Calculated properties

When B2Mg3O6 (Pnnm) is calculated with r²SCANh, the electronic permittivity is 2.70.